DFT results

Within PBEsol on r2SCAN geometries, Mg migration by the interstitial mechanism in WC [P-6m2] (remark: not checked against measurements) is found to have a migration barrier within the (001) plane of 2.57 eV, an upper bound on the migration barrier for three-dimensional diffusion of 4.63 eV and a highest saddle-point energy along the Mg diffusion path relative to bulk Mg of 11.57 eV.
Within RPBE, interstitial Al in Zr3Al [Pm-3m] (remark: the same calculation in r2SCAN missed its lab check on diffusion in compounds) is found to have a barrier height for migration of 0.10 eV and a diffusion activation energy Q, E_f + Em, stoichiometric composition at 300 °C of 3.78 eV.
Within RPBE, vacancy-assisted diffusion of substitutional Ag on Ni sites in B31 NiSi (path: the lowest for long-range travel) (remark: not checked against measurements) is found to have a barrier height for migration of 2.38 eV.
Within RPBE, vacancy-assisted diffusion of substitutional Mg on W sites in W (path: the lowest for long-range travel) is found to have a barrier height for migration of 1.71 eV.
Vacancy-assisted diffusion of substitutional Cr on Ru sites in Ru (path: the lowest for long-range travel) was studied in DFT (PBEsol), where its barrier height for migration equals 2.06 eV.
Interstitial Cu in Cu2Al3 [P-3m1] was studied in RPBE (remark: the same calculation in r2SCAN missed its lab check on diffusion in compounds), where its migration barrier perpendicular to the c axis equals 0.97 eV and its activation energy for diffusion in the basal plane (formation + migration), stoichiometric crystal at 300 °C equals 1.30 eV.
Within PBEsol on r2SCAN geometries, vacancy-assisted Co migration in RuTi [Pm-3m, #221] (Ru-site substitutional–vacancy pair, vacancy also on the Ru site) (remark: not checked against measurements; an upper bound; activation energies built on it missed their lab check) is found to have a migration barrier in all three dimensions of 4.19 eV and a highest transition-state energy among the impurity hops, referenced to the ground-state impurity–vacancy complex of 3.24 eV.
Within DFT (r2SCAN), the Si adatom on Pd-terminated Fe2P-type Pd2Si(10-11) (ideal cut, lowest-energy termination) (remark: this method missed its lab check on pure metals' adatoms; the crystal distorts easily, so it may depend on the cell; the path runs obliquely to this direction) is found to have a migration barrier along [010] of 0.68 eV, a total activation energy of diffusion (E_form + E_mig) in the [010] direction, stoichiometric crystal at 300 °C of 1.46 eV, a hopping barrier across [010] of 0.68 eV and an Arrhenius activation energy for diffusion (formation + migration) at right angles to [010], stoichiometric material at 300 °C of 1.46 eV.